Computed values

ordered Si0.5Ge0.5 (I-4m2), neutral copper in an interstitial position, 30-atom cell | GGA-PBE | theoretical highest occupied to lowest unoccupied eigenvalue gap 0.000 eV